Calculated properties

1. Li7GaNb8O16 [P-3m1]: r2SCAN magnetic moment 0.00 μB per atom
2. intermetallic Ag4Au9 [Fm-3m]: r2SCAN magnetic moment 0.00 μB per atom